LuScMnFe3C4 in C2, No. 5
functional: SOGGA11
formation enthalpy: -0.49 eV atom⁻¹